Calculated properties

rev-vdW-DF2 on r2SCAN+rVV10 geometries gives one CO molecule in amorphous Si:H at 10 at.% H concentration (cell composition H$_{12}$Si$_{108}$) (energetically preferred site in one glass model, centered 2.5 Å from the nearest atom of the unperturbed network, closest approach O–H at 2.53 Å) (remark: not checked against measurements; a learned potential made the glass; for the intact gas, which may also react with the glass) a binding energy of the dissolved species in the host (free gas as zero, negative if bound) of -0.24 eV.
PBEsol on r2SCAN geometries predicts that an extra Ni atom in amorphous SiO2 (charge +1, Fermi level at mid-gap, mean over cells' lowest sites) (remark: not checked against measurements; a learned potential made the glass) has a solution energy referenced to bulk Ni of 3.00 eV and a solution energy relative to a free Ni atom of -2.46 eV.
r2SCAN+rVV10 gives one Ar atom in SiO$_2$ glass with six Si atoms per OH group (represented by Si$_{36}$O$_{75}$H$_6$) (energetically preferred site in one glass model, centered 3.49 Å from the nearest atom of the unperturbed network, closest approach Ar–O at 3.49 Å) (remark: not checked against measurements; the glass is a bond-switching model) a binding energy of the dissolved species in the host (free gas as zero, negative if bound) of -0.26 eV and a zero-point energy correction to the solution energy of 0.00 eV.
r2SCAN gives Au incorporated on the N sublattice in TiN [No. 225] (remark: not checked against measurements) an E$_{sol}$(Au) vs. bulk Au and N$_2$ of 8.45 eV.
RPBE on rescaled r2SCAN geometries predicts that the bound F–vacancy pair, with the vacancy on the N site, in TiAlN$_2$ [No. 141] (F next to 3 Al and 3 Ti, including the vacancy's formation, F taken from HF with release of H2, removed N referred to the pure element) (remark: not checked against measurements) has a heat of solution without zero-point correction of 2.56 eV and a solution energy including r2SCAN zero-point energy of 2.50 eV.
optB86b-vdW on r2SCAN geometries predicts that interstitial W in HfN [Fm-3m] (remark: not checked against measurements) has a solution energy of W relative to bulk W of 11.42 eV.
RPBE on r2SCAN geometries predicts that W incorporated on the Ta sublattice in TiTaN$_2$ [No. 141] (ordered alloy) (remark: not checked against measurements) has a heat of solution of tungsten (references: bulk W and bulk Ta) of 2.08 eV.
RPBE on rescaled r2SCAN geometries predicts that one nitrogen atom captured by a single vacancy in Hf [No. 194] (relative to the vacancy-free host, N adjacent to 5 Hf, NH$_3$ as N source and H$_2$ as by-product) (remark: not checked against measurements; a site further from the vacancy may bind it more) has a heat of solution without zero-point correction of 0.07 eV and a solution energy including r2SCAN zero-point energy of -0.35 eV.